Computed values

| formula | space group | method | remark | ΔE relative to P6222 [meV per atom] |
|---|---|---|---|---|
| stishovite (SiO2) | P42/mnm | rSCAN | doubtful: it includes the strain energy of another functional's geometry | 111.6 |
| tetragonal WSi2 | I4/mmm | WC | doubtful: it includes the strain energy of another functional's geometry | -67.58 |
| TiO2 | P3121 | GGA-PBE | doubtful: it includes the strain energy of another functional's geometry | 0.04 |
| fluorite-type SnO2 | - | r²SCAN | doubtful: it includes the strain energy of another functional's geometry | -204.9 |